First-principles data

Crystal, System, Method, Remark, "EB(Si 2p3/2) (adsorbate-free surface E_vac = 0, calibrated to one experimental line) [eV]", Silicon 2p3/2 core-electron binding energy shift (ΔCEBE) from the same level in the substrate [eV], Si 2p3/2 BE shift from the substrate line (initial-state part only) [eV], Si 2p3/2 core-level shift from the substrate line (final-state part only) [eV]
"Si(100)-(2×1) with every dimer capped by one OH and one H, the OH groups aligned on one side of the row", "surface Si atom (bonded to H and 3 Si; 2.9 Å below the adsorbate-free surface's top heavy atom) beside reacted HI (split into I (on Si) and H (on Si)), surface coverage 0.85 nm⁻²", r²SCAN ΔSCF on r²SCAN+rVV10 geometries, "its lab check passed, but had no case like this; the surface is metastable, as it has a lower form; other products may be lower", 103.56, -0.01, -0.19, 0.18